* wurtzite gallium nitride (P63mc), platinum in an interstitial position, net spin moment: 1 μB for charge +1, 0 μB for charge 0: DD-r²SCAN + one-dimensional multiphonon theory with HSE06 coupling (remark: from an extrapolated curve; such values missed their lab check badly, and real capture can be far faster) hole capture cross-section σ_p at room temperature via direct multiphonon emission, defect charge q = 0 before capture 3.1e-19 cm²
* baddeleyite-type hafnium oxide, defect pair of hydrogen in an interstitial position and fluorine in an interstitial position, net spin moment: 1 μB for charge -1, 0 μB for charge -2, metastable defect configuration for charge -1: HISS + one-dimensional multiphonon theory with HSE06 coupling (remark: one charge is never the lowest (negative U); the pair isn't bound at some charges; depends on where the coupling is taken; such values missed their lab check badly, and real capture can be far faster) electron capture cross section by direct multiphonon emission at room temperature for the defect in charge state -1 4.8e-20 cm²